Simulation summary

| Compound | Symmetry | Theory | Result |
|---|---|---|---|
| PtSn3S8 | R-3m | r2SCAN+rVV10 | monolayer ionization energy 6.79 eV; E$_{vac}$ − E$_{CBM}$ (monolayer) 5.01 eV; geometric thickness of one layer (without vdW radii) 2.97 Å; layer strain upon isolation from the bulk 0.0 %; layer-to-layer distance in the crystal 5.92 Å; closest interlayer contact distance 3.64 Å |
| LiSb$_{2}$F$_{7}$ | No. 62 | r2SCAN+rVV10 | monolayer ionization energy 8.44 eV; E$_{vac}$ − E$_{CBM}$ (monolayer) 3.92 eV; geometric thickness of one layer (without vdW radii) 7.26 Å; layer-to-layer distance in the crystal 7.18 Å; closest interlayer contact distance 2.67 Å |
| Bi2Te3 | Pnma | r2SCAN+rVV10 | monolayer ionization energy 5.44 eV; E$_{vac}$ − E$_{CBM}$ (monolayer) 4.11 eV; geometric thickness of one layer (without vdW radii) 6.63 Å; layer-to-layer distance in the crystal 6.55 Å; closest interlayer contact distance 3.65 Å |
| Sn3PoS8 | R-3m | r2SCAN+rVV10 | monolayer ionization energy 6.52 eV; E$_{vac}$ − E$_{CBM}$ (monolayer) 5.11 eV; geometric thickness of one layer (without vdW radii) 3.00 Å; layer strain upon isolation from the bulk -0.2 %; layer-to-layer distance in the crystal 6.02 Å; closest interlayer contact distance 3.66 Å |
| GeAsTe$_{3}$ | No. 162 | r2SCAN+rVV10 | monolayer ionization energy 5.13 eV; E$_{vac}$ − E$_{CBM}$ (monolayer) 4.10 eV; geometric thickness of one layer (without vdW radii) 3.74 Å; layer strain upon isolation from the bulk -0.4 %; layer-to-layer distance in the crystal 7.11 Å; closest interlayer contact distance 3.95 Å |
| PaLiBr$_{4}$ | No. 12 | r2SCAN+rVV10 | monolayer ionization energy 4.38 eV; E$_{vac}$ − E$_{CBM}$ (monolayer) 3.80 eV; single-layer total magnetization 2 μB per formula unit; geometric thickness of one layer (without vdW radii) 3.56 Å; layer-to-layer distance in the crystal 6.51 Å; closest interlayer contact distance 3.77 Å |
| Ag2PtBr8 | C2/m | r2SCAN+rVV10 | monolayer ionization energy 6.77 eV; E$_{vac}$ − E$_{CBM}$ (monolayer) 5.59 eV; geometric thickness of one layer (without vdW radii) 3.53 Å; layer-to-layer distance in the crystal 4.99 Å; closest interlayer contact distance 3.71 Å |
| Nb$_{2}$Tl$_{4}$O$_{7}$ | No. 164 | r2SCAN+rVV10 | monolayer ionization energy 5.68 eV; E$_{vac}$ − E$_{CBM}$ (monolayer) 2.55 eV; geometric thickness of one layer (without vdW radii) 8.41 Å; layer strain upon isolation from the bulk -0.9 %; layer-to-layer distance in the crystal 7.88 Å; closest interlayer contact distance 3.19 Å |